Calculated properties

Tl2Mn2SbSe6 in C2/m by r²SCAN+rVV10 -> average Bader volume of Tl 29.2 Å³, average Bader volume of Mn 11.2 Å³, average Bader volume of Sb 20.2 Å³, average Bader volume of Se 29.7 Å³
mullite-type YMn2O5 by r²SCAN+U -> average Bader volume of Y 12.0 Å³, average Bader volume of Mn 7.7 Å³, average Bader volume of O 12.0 Å³
NbPd5Cu2 in I4/mmm by r2SCAN meta-GGA -> average Bader volume of Nb 12.6 Å³, average Bader volume of Pd 15.8 Å³, average Bader volume of Cu 11.4 Å³
DyRh3B in Pm-3m, cubic by r2SCAN meta-GGA -> average Bader volume of Dy 14.3 Å³, average Bader volume of Rh 17.2 Å³, average Bader volume of B 6.5 Å³